{"formula": "Ag2SiSe2S", "sg": "Cmc2_1", "xc": "PBEsol", "energy of formation [eV/atom]": -0.27}
{"formula": "KAgCrO4", "sg": "I-4", "xc": "r2SCAN", "remark": "doubtful: it relaxed to a cell whose proportions differ from the given one's by over 8%", "energy of formation [eV/atom]": -1.56}